Calculated properties

- Nb_Ge-doped rutile-type GeO₂ (P42/mnm) at 4.17% Ge-site occupancy (1.5×10^21 cm^-3), periodic array of neutral dopants, at the undoped r2SCAN lattice, no spin-orbit coupling: TASK on r²SCAN geometries (remark: not checked against measurements) share of the conduction band edge on Nb 0.4 %, spin splitting of the conduction band edge (minority minus majority) 0.016 eV
- dissociation of an isolated Sn(GeH₃)Cl₃ molecule into Sn(GeH₃)Cl₂ and Cl⁻ upon capture of a free electron: CCSD(T)//ωB97X-D3(BJ) (remark: not checked against measurements) thermochemical threshold energy at 0 K 0.18 eV
- the reaction Ni(dmap)2* → Ni(dmap)* + dmap* on Al/Ni-terminated NiAl(110) precovered with 21.9 Ni per nm², 1.64 nm² cell, dmap: 1-dimethylamino-2-propoxide: optB88-vdW//rev-vdW-DF2 (remark: the same calculation in rev-vdW-DF2 missed its lab check on clean surfaces' barriers; the program warned about an electronic state; the clean surface was searched harder than the layer; DFT didn't follow the whole path; it binds differently on the clean surface; the clean surface's value is doubtful) energy of the transition state less that on the clean surface, both relative to the gas -1.17 eV
- bare Mo(110), band of the rock of CH3 bonded to N (mixed with the antisymmetric N-C stretch of CH3 bonded to N; the 4th highest in wavenumber of 4 such; one mode per cell) at the reacting site before the step NMe2* → MeN=CH2* + H* (earlier: NMe2 is adsorbed alone), 1.1 nm² cell: PBEsol (remark: such values missed their lab check in r2SCAN+rVV10) harmonic wavenumber 992 cm-1
- a vacancy of O at the 180° domain wall on (010) in polar orthorhombic (Pca21) HfO2, with the tetragonal pattern kept and the polar layers in register, at -2% biaxial strain across the polar axis, charge 0, defect at (0.25, 0.75, 0.25) of the non-polar parent's cell, 3-fold O site, one defect per 52 Å² of wall, wall moving with oxygen staying in its cation tetrahedron: PBEsol on r²SCAN+rVV10 geometries (remark: not checked against measurements) barrier for the wall to step through the defect (easier direction) 0.066 eV, barrier for the wall to step through the defect (harder direction) 0.066 eV, highest overall climb for the wall to pass the defect (easier direction) 0.195 eV, highest overall climb for the wall to pass the defect (harder direction) 0.195 eV, barrier for the same area of wall without the defect 0.131 eV
- splitting of Zn(C₂H₅)₂* into Zn(C₂H₅)* and C₂H₅* on the (111) face of rhodium with preadsorbed zinc at 15.9 × 10¹⁴ cm⁻², 1.01 nm² cell: harmonic transition-state theory on rev-vdW-DF2 (remark: this method missed its lab check on clean surfaces' barriers; may be too fast, as any rise to the separated fragments isn't counted) log10 of the forward rate constant in s⁻¹ (200 °C) 9.9, log10 of the forward rate constant in s⁻¹ (300 °C) 10.3, log10 of the forward rate constant in s⁻¹ (400 °C) 10.5, log10 of the reaction probability per collision from the gas (300 °C) -2.1
- bare α-quartz SiO₂(0001) with a siloxane-bridged termination, band of the antisymmetric C-H stretch of CH3 bonded to N (the lower in wavenumber of 2 such; 2 modes per cell) at the reacting site after the step SiMe3(NMe2) → SiMe3* + NMe2*, 1.4 nm² cell: PBEsol (remark: such values missed their lab check in r2SCAN+rVV10; the product may have lower forms) harmonic wavenumber (intensity-weighted mean) 2946 cm-1
- Si-N cleavage reaction in the SiN_x wet etch by aqueous HF (model cluster Si(NH₂)₂(OH)-NHSiH₃), no further explicit waters, etchant at 1 mol/L, associative path: ωB97M-V/SMD//B3LYP-D4 (remark: this method missed its lab check) electronic energy of the reactant complex relative to the separated reactants -42.8 kJ/mol, electronic energy of the first transition state relative to the separated reactants (Si-F forms) -36.3 kJ/mol, electronic energy of the first intermediate relative to the separated reactants (adduct) -128.7 kJ/mol, electronic energy of the second transition state relative to the separated reactants (H transfer) -2.5 kJ/mol, electronic energy of the second intermediate relative to the separated reactants (adduct) -67.8 kJ/mol, electronic energy of the third transition state relative to the separated reactants (Si-N breaks) -56.9 kJ/mol
- amorphous InGaO_x (In/Ga = 1/5), O atom (bonded to 1 In and 2 Ga; 3.80 Å from the defect) at interstitial H (charge +1; as a hydroxyl; nearest metals Ga at 2.5 Å, Ga at 2.6 Å, In at 2.8 Å, Ga at 2.8 Å and Ga at 2.8 Å): HSE06 on r²SCAN geometries (remark: such values missed their lab check; a learned potential made the glass; includes a lasting rearrangement of the glass) quadrupole coupling C_Q of ¹⁷O 5.06 MHz
- reaction CoCp2(g) + 20 H2O(g) → Co(s) + 10 CO2(g) + 25 H2(g): ωB97M(2) with measured sublimation enthalpies (remark: the same calculation in ωB97M-V missed its lab check) reaction enthalpy at 298 K 7.30 eV
- one additional F atom incorporated in an amorphous Ti₄₇N₃₃O₂₀ matrix, in one cell, at the highest saddle of the easiest endless path, with nearby atoms Ti 2.01, Ti 2.16, O 2.28, Ti 2.42, Ti 2.47 Å away, without zero-point energy: r2SCAN (remark: not checked against measurements; the glass itself settled at a saddle, which makes this unsure; a cell of the glass isn't fully settled; the settled glass's own saddles weren't calculated, which makes the barrier unsure; a most stable site has a host atom moved to another place, and a lower one may have been missed; for H in metallic glasses such barriers are mostly above the measured ones; a learned potential made the glass) activation energy of diffusion 2.58 eV
- one additional Cl atom incorporated in an amorphous Mo₂C matrix, in one cell, at the highest saddle of the easiest endless path, with nearby atoms Mo 2.34, Mo 2.39, Mo 2.39, Mo 2.53, C 2.64, Mo 2.87 Å away, without zero-point energy: RPBE on rescaled r²SCAN geometries (remark: not checked against measurements; an unconverged hop may be higher; for H in metallic glasses such barriers are mostly above the measured ones; a learned potential made the glass) activation energy of permeation (per atom, from Cl2 gas) 4.29 eV
- bixbyite In₂O₃, In-site Co, charge -1, spin 3/2, on the In site with 6 O at a mean 2.19 Å, about C2 symmetry, nucleus: O with 3 In at 2.11 to 2.19 Å and 1 Co at 2.21 Å, 2.21 Å from the atom with the most spin, mean of 2 alike: PBEsol on HSE06 geometries isotropic ¹⁷O hyperfine coupling a -11.5 MHz, axial ¹⁷O hyperfine coupling b (A∥ = a + 2b) -3.41 MHz, quadrupole coupling eQVzz/h of ¹⁷O -1.38 MHz, net spin on the atom (in its Voronoi cell) 0.067 electrons
- reaction Ru(Me-amd)(CO)* → Ru(CO)* + Me-amd* on Ru(10-15) precovered with 11.8 O per nm², 1.35 nm² cell, Me-amd: N,N'-dimethylacetamidinate: rev-vdW-DF2 (remark: this method missed its lab check on clean surfaces' barriers; the layer rearranges into a higher form than its reference, and a lower one may exist; the saddle has no imaginary mode on a rigid slab; the search may have missed a lower arrangement of the layer; DFT didn't follow the whole path) reverse activation barrier from the separately adsorbed products 2.87 eV
- CH₃C(CH₂)OH on Pt(111): optB88-vdW//rev-vdW-DF2 (remark: the same calculation in rev-vdW-DF2 missed its lab check on binding energies) harmonic free energy of adsorption at 10 Pa (200 °C) -0.16 eV, harmonic free energy of adsorption at 10 Pa (300 °C) 0.12 eV, harmonic free energy of adsorption at 10 Pa (400 °C) 0.39 eV
- Si₀.₅Ge₀.₅ (100) (2×1) dimer-reconstructed surface, one H per dimer atom, partly Cl-substituted (0.8 Cl/nm² in place of H), recoil ejection of Cl from the surface, kick along the outward normal to the Cl atom, which has 1 Cl-Si bond to the surface and is outermost, 1.22 nm² cell at 0 K: RPBE on r²SCAN geometries (remark: not checked against measurements) frozen-atom removal energy (to take neutral Cl far away with every atom frozen) 3.94 eV